DFT results

Within LDA, cubic VReFe4 in F-43m (+2% biaxial strain in the (001) plane) is found to have a net moment of 0.52 μB/atom.
Within LDA, hexagonal WMoCo6 in P-6m2 is found to have a net moment of 0.15 μB/atom.